According to r2SCAN, a Mg-on-Hf substitution (Mg_Hf) in tetragonal strontium hafnate (I4/mcm) (1 out of 8) has a net spin magnetic moment per cell of 2 μB and a highest spin magnetic moment among all atomic sites of 0.247 μB.

According to HSE06+D3(BJ), a Cl-on-Se substitution (Cl_Se) (site 1 of 4) in 4H(a)-tantalum diselenide (1 out of 24) has an electronic DOS in a window of about ±0.4 eV centered on the Fermi energy of 0.535 states/eV per atom.

According to SG4, the (11-20) surface of Nb4InB2P (P-6m2) (4.9 Å film) (remark: doubtful: it includes the strain energy of another functional's geometry) has a surface energy per unit area of 2.89 J/m².

At the r2SCAN level, the (100) surface of tetragonal LaIr2GeP (P4/nmm) (d_slab = 6.2 Å) shows an average nearest-neighbour interatomic distance of 2.547 Å, a slab thickness between the outermost nuclei of 4.561 Å and a minimum interatomic distance of 2.302 Å.

According to PBEsol, a neutral In antisite on the La site (In_La) (site 3 of 5) in tetragonal ordered La7In0.5Al0.5 (P4/mmm) (pure-element reservoirs, 32-atom supercell) has an E_form of -0.34 eV.

According to rVV10, Cd substituting for Si in 1T-SiTe2 (P-3m1) (1 in 9) (remark: doubtful) has an electronic DOS in a window of about ±0.4 eV centered on the Fermi energy of 0.529 states/eV per atom.

According to HSE06, the (101) surface of tetragonal Ta4Ir5Zn (P4/mmm) (d_slab = 11.4 Å) has an electron work function of 4.26 eV.

At the LDA level, the (110) surface of tetragonal Hf2TaNi (P4/mmm) (d_slab = 6.6 Å) shows an electron work function of 3.66 eV.

According to HSE06, a Pb-on-Sn substitution (Pb_Sn) in orthorhombic Ag2La4HgSn (Pmmm) (1 out of 4) has an electronic DOS in a window of about ±0.4 eV centered on the Fermi energy of 0.749 states/eV per atom.

At the PBEsol level, monoclinic Ti3CuGa3 (C2/m) shows a lowest ω_opt(Γ) (< 0 if imaginary) of 79.20 cm⁻¹.

At the r2SCAN+SOC level, a Zr-on-La substitution (Zr_La) in tetragonal LaRuAsO (P4/nmm) (12.5% Zr-doped) shows an electronic DOS in a window of about ±0.4 eV centered on the Fermi energy of 0.231 states/eV per atom.

According to HSE12, Rh3Bi2S2 (I213) has an electronic DOS in a window of about ±0.4 eV centered on the Fermi energy of 0.370 states/eV per atom.

At the r2SCAN+rVV10 level, a 2D sheet of orthorhombic MnTeMoO6 (P2_12_12) (N = 2 layers) (remark: not the ground state) shows an energy of cleavage of 0.55 J/m².

At the r2SCAN level, monoclinic ordered Co3Al2.5Ga1.5 (Pm) shows a calculated E_g of 0.00 eV.

At the HSE06 level, a 2D sheet of GaSF shows a calculated widest gap in the density of states around E_F of 4.658 eV and a calculated HOMO-LUMO energy gap ΔE_HL of 4.658 eV.

According to HSE06, a slab model of the (100) surface of AuGeTe4 (~10 Å thick, indexed on the ordered crystal's axes, outermost Te replaced by S) has an electron work function of 6.04 eV.

According to PBEsol, a neutral missing Sc atom (V_Sc) in tetragonal La2Sc2Ge2N (I4/mmm) (35-site supercell) has an electronic DOS in a window of about ±0.4 eV centered on the Fermi energy of 0.496 states/eV per atom.

According to HSE06, Si substituting for Zn in kesterite Cu2ZnGeS4 (I-4) (1 in 5) has a calculated widest gap in the density of states around E_F of 1.358 eV and a calculated HOMO-LUMO energy gap ΔE_HL of 0.000 eV. Experiment gives undoped Cu2ZnGeS4 (kesterite, I-4) a band gap of 1.85 eV (direct).

According to PBEsol, monoclinic Zn2SnSeS3 (Cm) has a volume of 22.4 Å³/atom.

According to r2SCAN, ZrPd3Hg4 (I4/mmm) has an incompressibility of 114 GPa.

At the r2SCAN level, Sn substituting for Co in PtCoO2 (R-3m) (1 in 7) shows a lattice constant a of 2.872 Å, a c lattice constant of 17.96 Å, an average bond length at the dopant site (6 nearest neighbors) of 2.036 Å and a per-atom volume change ΔV/V_0 of 4.571 %.

At the r2SCAN level, the (100) surface of orthorhombic Nb2CN (Imm2) (d_slab = 6.0 Å) shows an electron work function of 4.03 eV.

At the PBEsol level, a neutral missing Cu atom (V_Cu) in hexagonal Ca2Cu3Ge (P6_3/mmc) (pure-element reservoirs, 36-atom supercell) shows an E_form of 0.90 eV.

At the r2SCAN+rVV10 level, monoclinic Se2O (C2) shows an onset of the high-absorption region (α ≥ 10/μm) of 2.093 eV, a reflectance at 589 nm of 37.81 %, an Im(ñ) at 589 nm of 0.508, a RI at 193 nm of 1.382 and an Im(ñ) at 193 nm of 1.719.